{"compound": "chromium–palladium neutral-atom pair in isolation", "system": "classical trajectories on the repulsive branch of the lowest potential curve found, Cr impinging on stationary Pd, laboratory impact energy", "method": "scalar-relativistic r²SCAN", "remark": "not checked against measurements", "stopping cross section due to elastic nuclear collisions at 149 eV [eV Å²]": 251, "stopping cross section due to elastic nuclear collisions at 447 eV [eV Å²]": 478, "stopping cross section due to elastic nuclear collisions at 1489 eV [eV Å²]": 900, "stopping cross section due to elastic nuclear collisions at 4466 eV [eV Å²]": 1430}
{"compound": "hydrogen–selenium neutral-atom pair in isolation", "system": "classical trajectories on the repulsive branch of the lowest potential curve found, Se impinging on stationary H, laboratory impact energy", "method": "scalar-relativistic r²SCAN", "remark": "not checked against measurements", "stopping cross section due to elastic nuclear collisions at 7934 eV [eV Å²]": 179, "stopping cross section due to elastic nuclear collisions at 23803 eV [eV Å²]": 233, "stopping cross section due to elastic nuclear collisions at 79344 eV [eV Å²]": 273, "stopping cross section due to elastic nuclear collisions at 238033 eV [eV Å²]": 260}
{"compound": "niobium–palladium neutral-atom pair in isolation", "system": "classical trajectories on the repulsive branch of the lowest potential curve found, Nb impinging on stationary Pd, laboratory impact energy", "method": "scalar-relativistic r²SCAN", "remark": "not checked against measurements", "stopping cross section due to elastic nuclear collisions at 187 eV [eV Å²]": 426, "stopping cross section due to elastic nuclear collisions at 562 eV [eV Å²]": 849, "stopping cross section due to elastic nuclear collisions at 1873 eV [eV Å²]": 1660, "stopping cross section due to elastic nuclear collisions at 5619 eV [eV Å²]": 2670}
{"compound": "aluminum–tantalum neutral-atom pair in isolation", "system": "classical trajectories on the repulsive branch of the lowest potential curve found, Al impinging on stationary Ta, laboratory impact energy", "method": "scalar-relativistic r²SCAN", "remark": "not checked against measurements", "stopping cross section due to elastic nuclear collisions at 115 eV [eV Å²]": 101, "stopping cross section due to elastic nuclear collisions at 345 eV [eV Å²]": 182, "stopping cross section due to elastic nuclear collisions at 1149 eV [eV Å²]": 309, "stopping cross section due to elastic nuclear collisions at 3447 eV [eV Å²]": 469}